{"formula": "monoclinic Pu2CrRb3Se6", "sg": "C2/m, no. 12", "xc": "r²SCAN+rVV10", "ΔE_f [eV per atom]": -1.5}
{"formula": "DyRh5Si3", "sg": "P63/m", "xc": "DFT (r2SCAN)", "ΔE_f [eV per atom]": -1.0}
{"formula": "hexagonal SnHfAs2", "sg": "P-6m2, no. 187", "xc": "DFT (r2SCAN)", "ΔE_f [eV per atom]": -0.5}
{"formula": "triclinic Cu2CoMn3P6O24", "sg": "P1, no. 1", "xc": "r²SCAN+U", "ΔE_f [eV per atom]": -2.0}
{"formula": "Sr2CaPd4Ge3", "sg": "P-4m2", "xc": "DFT (r2SCAN)", "ΔE_f [eV per atom]": -0.7}
{"formula": "rhombohedral TcAc6O12", "sg": "R-3, no. 148", "xc": "DFT (r2SCAN)", "ΔE_f [eV per atom]": -3.2}
{"formula": "monoclinic Ga2Y4Si5", "sg": "P2/m, no. 10", "xc": "DFT (r2SCAN)", "ΔE_f [eV per atom]": -0.7}
{"formula": "monoclinic IrNiYb2O6", "sg": "C2/m, no. 12", "xc": "r²SCAN+U", "ΔE_f [eV per atom]": -2.2}
{"formula": "Li3Ba2MgBi4", "sg": "P-4m2", "xc": "r²SCAN+rVV10", "ΔE_f [eV per atom]": -0.9}
{"formula": "monoclinic Nb3Sc2C4", "sg": "C2/m, no. 12", "xc": "DFT (r2SCAN)", "ΔE_f [eV per atom]": -0.7}
{"formula": "tetragonal Ir3TiLa2P4", "sg": "P-4m2, no. 115", "xc": "DFT (r2SCAN)", "ΔE_f [eV per atom]": -1.2}
{"formula": "Pb3MgCl8", "sg": "R-3m", "xc": "r²SCAN+rVV10", "ΔE_f [eV per atom]": -1.6}
{"formula": "rhombohedral Co17YLa", "sg": "R3m, no. 160", "xc": "DFT (r2SCAN)", "ΔE_f [eV per atom]": 0.0}
{"formula": "orthorhombic BiZnMg6", "sg": "Amm2, no. 38", "xc": "DFT (r2SCAN)", "ΔE_f [eV per atom]": 0.0}
{"formula": "triclinic ordered Sr0.5Ca1.5LaSbO6", "sg": "P1, no. 1", "xc": "DFT (r2SCAN)", "ΔE_f [eV per atom]": -2.9}
{"formula": "tetragonal Mn2LaBaO5", "sg": "P4/mmm, no. 123", "xc": "r²SCAN+U", "ΔE_f [eV per atom]": -2.8}
{"formula": "Cs2MgCdAs2", "sg": "P-4m2", "xc": "r²SCAN+rVV10", "ΔE_f [eV per atom]": -0.7}
{"formula": "rhombohedral NpY3K3S8", "sg": "R-3m, no. 166", "xc": "r²SCAN+rVV10", "ΔE_f [eV per atom]": -2.1}
{"formula": "orthorhombic ZrAg2K2S4", "sg": "C222, no. 21", "xc": "r²SCAN+rVV10", "ΔE_f [eV per atom]": -1.2}
{"formula": "orthorhombic RuBaSb2", "sg": "Cmcm, no. 63", "xc": "r²SCAN+rVV10", "ΔE_f [eV per atom]": -0.6}
{"formula": "hexagonal Al3MnTi3Ge2", "sg": "P-62m, no. 189", "xc": "DFT (r2SCAN)", "ΔE_f [eV per atom]": -0.4}
{"formula": "orthorhombic Ta2RaO6", "sg": "Pbam, no. 55", "xc": "DFT (r2SCAN)", "ΔE_f [eV per atom]": -3.2}
{"formula": "monoclinic Pt4Ni3Mo2", "sg": "C2/m, no. 12", "xc": "DFT (r2SCAN)", "ΔE_f [eV per atom]": -0.2}
{"formula": "tetragonal InPtRh2", "sg": "I-4m2, no. 119", "xc": "DFT (r2SCAN)", "ΔE_f [eV per atom]": -0.3}
{"formula": "Re6IrPd", "sg": "P-6m2", "xc": "DFT (r2SCAN)", "ΔE_f [eV per atom]": -0.2}
{"formula": "LaTiNbO6", "sg": "C2", "xc": "DFT (r2SCAN)", "ΔE_f [eV per atom]": -3.4}
{"formula": "rhombohedral Zn2PdMg4", "sg": "R-3m, no. 166", "xc": "DFT (r2SCAN)", "ΔE_f [eV per atom]": -0.2}
{"formula": "orthorhombic Pt4La3As4", "sg": "Immm, no. 71", "xc": "DFT (r2SCAN)", "ΔE_f [eV per atom]": -1.2}
{"formula": "hexagonal PbSc4C2S", "sg": "P-6m2, no. 187", "xc": "DFT (r2SCAN)", "ΔE_f [eV per atom]": -1.1}
{"formula": "Ba2AuGa7", "sg": "P-4m2", "xc": "DFT (r2SCAN)", "ΔE_f [eV per atom]": -0.5}
{"formula": "monoclinic RuY2Ge", "sg": "P21/m, no. 11", "xc": "DFT (r2SCAN)", "ΔE_f [eV per atom]": -0.7}
{"formula": "cubic ordered RhGa0.5Al0.5", "sg": "Fm-3m, no. 225", "xc": "DFT (r2SCAN)", "ΔE_f [eV per atom]": -0.9}